4H-SiC in P63mc, As on Si's site next to P on C's site, on the hexagonal site of C and the quasi-cubic site of Si, net spin 0 μB at charge +2 and 1 μB at charge +1, in a metastable form at charge +2 by HISS (remark: the same atoms are lower as another defect; one charge is never the lowest (negative U); the pair isn't bound at some charges; from an extrapolated curve; such values missed their lab check) -> Franck–Condon relaxation energy in charge state +1 after a vertical transition from charge state +2 0.50 eV, HR factor, q = +1, starting at the q = +2 geometry 14
monoclinic HfO2 in P21/c, Si on Hf's site next to Si on Hf's site, net spin 0 μB at charge 0 and 1 μB at charge -1 by r²SCAN (remark: one charge is never the lowest (negative U); from an extrapolated curve; such values missed their lab check) -> Franck–Condon relaxation energy in charge state -1 after a vertical transition from charge state 0 2.19 eV
sapphire (Al2O3), point defect Cu_Al, net spin 1 μB at charge +1 and 2 μB at charge 0 by HISS (remark: such values missed their lab check) -> Franck–Condon relaxation energy in charge state +1 after a vertical transition from charge state 0 0.92 eV, HR factor, q = +1, starting at the q = 0 geometry 12, effective phonon energy at charge +1, +1/0 configuration coordinate 62 meV, Franck–Condon relaxation energy in charge state 0 after a vertical transition from charge state +1 1.08 eV, HR factor, q = 0, starting at the q = +1 geometry 14, effective phonon energy at charge 0, +1/0 configuration coordinate 67 meV